{"compound": "Cd1 O2 Zn1", "space_group": "Pmm2", "system": "neutral V_Cd, +1% biaxial strain in the (100) plane of the ordered structure, 32-atom supercell", "method": "LDA", "net magnetic moment of the simulation cell (spin only) [μB]": 1.915, "max. atomic spin moment ms [μB]": 0.300}
{"compound": "L12 Ag3In", "system": "(111) slab, thickness t = 7.3 Å", "method": "r2SCAN+D4", "WF [eV]": 4.4}
{"compound": "Mg1 S5 Zn4", "space_group": "I-4", "system": "(100) slab, thickness t = 12.8 Å", "method": "PBEsol", "average nearest-neighbour interatomic distance [Å]": 2.258, "film thickness measured between the outermost atomic centers [Å]": 12.61, "closest atom–atom distance [Å]": 2.124}
{"compound": "C1 Si7 Ta8", "space_group": "Fm-3m", "method": "PBE", "mass density [g/cm3]": 10.42, "average nearest-neighbour interatomic distance [Å]": 2.430, "a [Å]": 10.18, "mean separation ⟨d⟩ between carbon and its 6 closest neighbors [Å]": 2.237, "mean separation ⟨d⟩ between silicon and its 6 closest neighbors [Å]": 2.601}
{"compound": "C1 Hf4 N4 Ti1", "space_group": "Cm", "method": "LDA", "density of states within about 0.4 eV of the Fermi energy [states/eV per atom]": 0.293}
{"compound": "Bi1 P3 Sb4 Sr4", "space_group": "I4mm", "method": "MACE-MPA-0 (machine-learned potential)", "highest Γ-point phonon frequency of the simulation cell [cm^-1]": 328.3}
{"compound": "Al2 In1 N4 Sc1", "space_group": "P3m1", "system": "(11-20) slab, thickness t = 6.6 Å", "method": "r2SCAN+D3(BJ)", "electron affinity [eV]": 3.1}
{"compound": "Ge2 S1 Se1", "space_group": "Pmn21", "system": "neutral S_Se, 32-atom supercell, referenced to the pure elements", "method": "MACE-MPA-0 (machine-learned potential)", "remark": "doubtful: it includes the strain energy of another functional's geometry", "formation energy [eV]": -0.1}